First-principles data

Q: What does HSE06 on r2SCAN geometries give for an O atom (bonded to 3 In; 2.74 Å from the defect) at an O vacancy holding one H (charge -1; as H on metal; the missing O was bonded to 2 In and 1 Ga; nearest metals Ga at 2.1 Å, Ga at 2.3 Å, In at 2.6 Å, In at 2.8 Å and In at 3.5 Å) in amorphous-phase InGaZnO4 (remark: such values missed their lab check; a learned potential made the glass; it may ionize in a larger cell; metals trap two of the electrons, and in HSE06 such forms are almost never as stable as charge +1)?
A: The quadrupole coupling C_Q of ¹⁷O is 5.31 MHz.